DFT-r2SCAN run on MgIn2HfO6 (R3) (remark: signs depend on the cell's orientation) finished: piezo coefficient d11 = -1.4 pC/N, piezo coefficient d14 = 4.0 pC/N, piezo coefficient d15 = -4.3 pC/N, piezo coefficient d22 = -0.3 pC/N, piezo coefficient d31 = 0.6 pC/N, piezo coefficient d33 = -3.9 pC/N
DFT-r2SCAN run on molybdenum(VI) oxide (MoO3) (R3c) (remark: signs depend on the cell's orientation) finished: piezo coefficient d15 = -326 pC/N, piezo coefficient d22 = -78.7 pC/N, piezo coefficient d31 = -2.0 pC/N, piezo coefficient d33 = -7.5 pC/N
DFT-r2SCAN run on β-tungsten disilicide (remark: signs depend on the cell's orientation) finished: piezo coefficient d14 = -4.9 pC/N
DFT-r2SCAN run on BiTiSbO6 (P312) (remark: signs depend on the cell's orientation) finished: piezo coefficient d14 = -12.1 pC/N, piezo coefficient d22 = 4.5 pC/N